First-principles data

According to LDA, MgPb<sub>2</sub>S<sub>2</sub>Se in I4/mmm (remark: doubtful: it includes the strain energy of another functional's geometry) has a formation energy of -0.81 eV/atom.
According to PBE, rock-salt LaS in Fm-3m has a formation energy of -2.17 eV/atom. In experiments on it, the formation enthalpy is -456 kJ/mol, or -2.363 eV/atom (298 K).